Calculated properties

Q: What does PBEsol give for an As dopant on a P site (As_P) (site 1 of 2) in SrV2P4O14 (P-1) (1 in every 8 substituted)?
A: The a-axis lattice constant is 4.832 Å, the unit cell dimension b is 7.185 Å, the c is 7.786 Å, the average distance from the dopant site to its 4 nearest neighbors is 1.698 Å and the relative change in volume per atom is 0.575 %.